Simulation summary

1. MgP2 in Cmce: LAK calculated smallest valence-to-conduction band gap at the same k-point 1.253 eV